{"formula": "SnNb2O6", "sg": "C2/c", "xc": "a search for hops corrected in HSE06 (with a learned potential, which alone relaxed some or all structures)", "lowest barrier to long-range interstitial Cu migration with the HSE06 hybrid functional [eV]": 0.34}